With r2SCAN, we obtain for Hf2CP in P63/mmc a density of states at the Fermi level of 0.37 per eV per atom.